Calculated properties

r²SCAN run on LaPdSb₂ (space group P4/nmm, No. 129) (remark: without dispersion, so weakly bound layers or chains may lie too far apart) finished: lattice constant a = 4.521 Å, lattice constant c = 10.192 Å
r²SCAN run on Y2Au2Sn (space group P42/mnm) finished: lattice constant a = 7.874 Å, lattice constant c = 7.528 Å